Simulation summary

formula; symmetry; method; mean distance from the Pt site to its 9 nearest neighbours [Å]
monoclinic PtAuBi₃; P2₁/m; r2SCAN meta-GGA; 2.924